SrCe2O4 (space group R-3m, no. 166), start: HSE06 by G0W0@HSE06 → QP energy gap E_g from HSE06-based G0W0 2.31 eV, smallest same-spin direct gap from G0W0 on top of HSE06 2.35 eV, energy separation between spin-up and spin-down conduction band minima from one-shot GW on HSE06 0.00 eV, valence band edge spin splitting (HSE06+G0W0) 0.00 eV